Computed values

crystal; system; theory; remark; energy relative to the start at s = 2.36 Å [meV per 4-atom cell]; energy relative to the start at s = 2.85 Å [meV per 4-atom cell]; energy relative to the start at s = 3.16 Å [meV per 4-atom cell]
an SnS-type monolayer of SnSiSe2 (Si and Se above, Sn and Se below); uniform polarization reversal at fixed lattice, s is the path length over all atoms; r2SCAN+rVV10; "not checked against measurements; the gap closes away from the polar form, so it's sensitive to the k-mesh"; 620.1; 173.0; 0.0